Calculated properties

Within ωB97M-V//ωB97X-D3(BJ), gaseous LaCp (name: (cyclopentadienyl)lanthanum) (remark: not checked against measurements; a ground state's spin is unsure; spin-contaminated) is found to have an adiabatic ionization energy of 4.76 eV, a vertical electron affinity of 0.52 eV and an adiabatic electron affinity of 0.56 eV.
A Ga_Si-As_Si pair in α-quartz silicon dioxide (space group P3₂21) (charge 0) was studied in DFT-r2SCAN, where its Bader charge of O (one atom 4.6 Å from the defect's centre) equals -1.63 e.